Computed values

transition-state theory on optB88-vdW//r2SCAN+rVV10 predicts that the reaction C8H18O3P* + H2O → OctPO3H2 + OH* at a full inhibitor layer of octylphosphonic acid (bound by OctPO3H2 + OH* → PC8H18O3* + H2O; 4.1 per nm²) on amorphous SiO$_{2}$ with 4.1 OH/nm² (1.45 nm² cell, gas at 10 Pa) (remark: r2SCAN+rVV10 missed its lab check on layers' densities and losses; one patch of a glass that a learned potential made; the reference surface relaxed to a lower form; the slab has a lower form) has an E$_{A}$ (Arrhenius) for volatile product desorption at 250 °C of 1.71 eV and a log10 of the first-order rate constant for desorption of the gaseous product in s⁻¹ at 250 °C of 5.8.